Calculated properties

When Pb3Te2I2 (No. 12) is calculated with r2SCAN+rVV10, the mass density is 6.94 g/cc, the ΔE vs. competing phases is 27 meV per atom and the crystal binding energy relative to isolated atoms is 3.03 eV atom⁻¹.
We ran hybrid DFT (HSE06) on LiSbTeO6 (No. 149) and found that its theoretical band-gap energy is 4.06 eV.
When Zn2(SO4)S (No. 9) is calculated with DFT (r2SCAN), the V/N is 14.9 Å^3/atom.
When Cs2Ba2SnSe (No. 166) is calculated with DFT (r2SCAN), the magnetization M is 0.00 μ_B/atom.
We ran optB86b-vdW on NH3F8 (No. 160) and found that its V/N is 12.3 Å^3/atom.
When TiTc2Si6 (No. 139) is calculated with DFT (r2SCAN), the magnetization M is 0.00 μ_B/atom.
Measurements on LiSr4B3N6 (Im-3m) find a density of 3.797 g/cm³ (cubic, X-ray density). We ran r2SCAN+rVV10 on LiSr4B3N6 (No. 229) and found that its mass density is 3.86 g/cc, its ΔE vs. competing phases is -42 meV per atom and its crystal binding energy relative to isolated atoms is 5.40 eV atom⁻¹.
When mixed-valence perovskite CsAuCl3 is calculated with r2SCAN+rVV10, the theoretical Kane energy parameter of the lowest vertical band-to-band transition is 3.07 eV.